First-principles data

interstitial C near the polar-face SiO2/4H-SiC interfaces, model 3 (0.6 Å into the amorphous SiO2 from interface 2, the C face, (000-1), of 4H-SiC against SiO2, bonded to 1 C + 1 O at charge +2, bonded to 1 C + 1 H + 2 Si at charge -2) was studied in DFT (r2SCAN) (remark: one site in one model; includes a wider rearrangement of the stack; the defect moves or rebonds away from this site; the same calculation in HSE06 missed its lab check), where its E(0/-1) − E_V in terms of the 4H-SiC valence band edge equals 2.26 eV.

Within DFT (r2SCAN), the C interstitial near the Al2O3/4H-SiC(0001) interface (4.0 Å past interface 2 into amorphous Al2O3 on the 4H-SiC(000-1) C face, bonds to 1 Al and 2 O when charged +2, to 5 Al when charged -4) (remark: one site in one model; a metastable level in HSE06; includes a wider rearrangement of the stack; not converged with the cell's size; its depth differs with its charge; the same calculation in HSE06 missed its lab check) is found to have an E(-1/-2) − E_V in terms of the 4H-SiC valence band edge of 1.41 eV.